First-principles data

Task: estimate the DFT-r2SCAN result for ScAgAlSn (space group Pmmm).
Answer: density of states within about 0.2 eV of the Fermi energy 0.307 states/eV per atom, mean Fermi velocity ⟨vF⟩ 7.886 10⁵ m/s, Voigt–Reuss–Hill shear modulus 45.85 GPa, Young's modulus (Voigt–Reuss–Hill average) 116.7 GPa, Poisson's ratio (Voigt–Reuss–Hill average) 0.273 and longitudinal sound velocity vl (polycrystalline) 4.793 km s⁻¹